Calculated properties

detailed balance with unit sticking on RPBE//rev-vdW-DF2 predicts that CH3NCH2 adsorbed on Si-terminated TiSi(210) (axes b < c < a) (remark: the same calculation in rev-vdW-DF2 missed its lab check on binding energies) has a log10 of the rate constant for desorption in s⁻¹ at 200 °C of 11.7, a log10 of the rate constant for desorption in s⁻¹ at 300 °C of 12.8 and a log10 of the rate constant for desorption in s⁻¹ at 400 °C of 13.5.